First-principles data

compound  space group  system  method  remark  result
amorphous Al2O3 between TiN(001) electrodes with 5.2 more O per nm²  -  Ti atom (bonded to 1 O at 1.90 Å and 6 N at 2.10 to 2.35 Å; bonded to the added O; 4.3 Å into the electrode from the electrode's outer plane) at interstitial O (3.2 Å into the electrode from the electrode's outer plane) in a stack  LAK ΔSCF on r²SCAN geometries  atoms' shifts narrowly missed their lab check; one small model of the interface; the stack has a lower, rebuilt form  Ti 2p BE shift vs. the same atom without the defect 0.26 eV
rutile TiO2  P42/mnm  vacancy of O next to a vacancy of Ti, charge -2, atom: Ti with 5 O at 1.79 to 2.01 Å, 2.2 Å from the defect  r²SCAN ΔSCF  such values missed their lab check, which had only other elements  Ti 2p core-level shift relative to the perfect crystal -0.35 eV; initial-state Ti 2p binding-energy shift with respect to the pristine crystal -0.47 eV; final-state contribution to the Ti 2p core-level shift relative to the perfect crystal 0.12 eV
tetragonal SrTiO3  No. 140  Mg substituting for Ti (Mg_{Ti}), charge -2, atom: Ti with 6 O at 1.84 to 2.04 Å, 3.9 Å from the defect  PBEsol ΔSCF on r²SCAN geometries  such values missed their lab check, which had only other elements  Ti 2p core-level shift relative to the perfect crystal -0.16 eV
metal-insulator-metal stack (amorphous HfO2, TiN(001) electrodes, O excess of 5.2 atoms/nm²)  -  Ti atom (bonded to 5 N at 2.00 to 2.13 Å and 1 F at 2.17 Å; bonded to the added F; 4.1 Å into the electrode from the electrode's outer plane) at interstitial F (2.3 Å into the electrode from the electrode's outer plane) in a stack  LAK ΔSCF on r²SCAN geometries  atoms' shifts narrowly missed their lab check; one small model of the interface; the stack has a lower, rebuilt form; includes a wider rearrangement of the stack; atoms move off their sites; a lower structure may be missing  Ti 2p BE shift vs. the same atom without the defect -0.09 eV
baddeleyite-type HfO2  -  interstitial Ti atom (Ti_{i}), charge +4, atom: Ti with 5 O at 1.83 to 1.97 Å and 2 Hf at 2.62 to 2.83 Å, part of the defect  r²SCAN ΔSCF  such values missed their lab check, which had only other elements; less sure, as charge may have moved towards the hole  Ti 2p XPS chemical shift vs. Ti on the Hf site (q = 0) 0.34 eV; core-hole screening contribution to the Ti 2p binding-energy shift with respect to substitutional Ti_Hf with charge 0 0.19 eV
monoclinic ZrO2(010) between TiN(001) electrodes with 5.5 more O per nm²  -  Ti atom (bonded to 5 N at 2.00 to 2.38 Å, 1 O at 2.20 Å and 1 Cl at 2.39 Å; bonded to the added Cl; in the electrode's outer plane) at Cl on O's site (2.1 Å into the monoclinic ZrO2(010) from the electrode's outer plane) in a stack  LAK ΔSCF on r²SCAN geometries  atoms' shifts narrowly missed their lab check; one small model of the interface  Ti 2p BE shift vs. the same atom without the defect -0.68 eV